1. Hg2MoO2F4 (#1): r²SCAN+rVV10 net magnetization 0.00 μ_B/atom
2. RbKCoH5 (#47): r²SCAN net magnetization 0.00 μ_B/atom
3. LiAl(SeO3)2 (#143): r²SCAN net magnetization 0.00 μ_B/atom
4. Cs2GeCl4 (#62): r²SCAN+rVV10 net magnetization 0.00 μ_B/atom
5. vanadium dioxyfluoride (#4): r²SCAN net magnetization 0.00 μ_B/atom
6. CrFeAs4 (#10): r²SCAN net magnetization 0.00 μ_B/atom
7. SrCa2SnS4 (#166): r²SCAN net magnetization 0.00 μ_B/atom
8. MoMn2P12 (#15): r²SCAN net magnetization 0.00 μ_B/atom
9. AgBiP2Se6 (#146): HSE net magnetization 0.00 μ_B/atom
10. K4CuO2I (#65): r²SCAN net magnetization 0.00 μ_B/atom
11. HfZr2I2Br4 (#8): rev-vdW-DF2 net magnetization 0.00 μ_B/atom
12. ordered KMg0.5Zn0.5P (#59): HSE net magnetization 0.00 μ_B/atom
13. K4Na2O (#139): r²SCAN+rVV10 net magnetization 0.00 μ_B/atom
14. NaCu2P2 (#139): r²SCAN+rVV10 net magnetization 0.00 μ_B/atom
15. L12 yttrium trialuminide: BEEF-vdW net magnetization 0.00 μ_B/atom
16. Pt3CdIn2 (#191): r²SCAN net magnetization 0.00 μ_B/atom
17. lead iodide (#59): r²SCAN+rVV10 net magnetization 0.00 μ_B/atom
18. MoRuP2 (#194): r²SCAN net magnetization 0.00 μ_B/atom
19. beta-vanadyl phosphate (#62): r²SCAN+rVV10 net magnetization 0.00 μ_B/atom
20. PaCoRuSi2 (#119): r²SCAN net magnetization 0.00 μ_B/atom
21. NaZnBi (#129): r²SCAN net magnetization 0.00 μ_B/atom
22. CsBrCl4 (#2): r²SCAN net magnetization 0.00 μ_B/atom
23. Sr2Rh3Ir (R-3m): r²SCAN (remark: the magnetic order is undecided) net magnetization 0.14 μ_B/atom
24. Li2Sn3 (#123): r²SCAN net magnetization 0.00 μ_B/atom